Simulation summary

crystal & functional & E$_b$ (electron capture) [eV] \\
\hline
Li–O in 10 nm of Ga18In18N36 & HSE06 configuration-coordinate curves, with band edges from PBE+U shifted to HSE06 & 0.0426 \\